[optB88-vdW] A15 RhNb₃, Cu on the Rh site (Cu(Rh)), 1 in 8: density of states within about 0.4 eV of the Fermi level = 0.964 states/eV per atom